DFT results

Formula & Space group & Functional & Result \\
\hline
ZnGaAlSe4 & I-4 & r2SCAN meta-GGA & volume 24 Å³ per atom \\
NaYMgWO$_6$ & P2$_1$ & r2SCAN meta-GGA & powder d 0.80 pm/V; largest d with pump and harmonic polarised alike 1.48 pm/V; Miller ratio 0.031 pm/V \\